First-principles data

DFT (r2SCAN) predicts that a neutral Si vacancy (site 1 of 5) in SnSi7Ge8 (space group Pmm2) (32-atom cell, from the pure elements) has a formation enthalpy of 1.8 eV.
DFT (r2SCAN) gives the neutral titanium vacancy in trigonal dititanium nitride (Ti₂N) (space group P-3m1, no. 164) (27-atom supercell, N-rich conditions) a formation enthalpy of 1.7 eV.
SevenNet-l3i5 (machine-learned potential) predicts that the neutral silicon vacancy (site 7 of 11) in orthorhombic ordered Ge₀.₀₆₂₅Si₀.₉₃₇₅ (space group Pmm2, no. 25) (32-atom supercell, Ge-rich conditions) has a formation enthalpy of 2.4 eV.
r²SCAN+SOC gives a neutral Rh-on-Al antisite in Hf3RhCu2Al3 (space group P31m) (54-atom cell, from the pure elements) (remark: doubtful: it includes the strain energy of another functional's geometry) a formation enthalpy of 0.9 eV.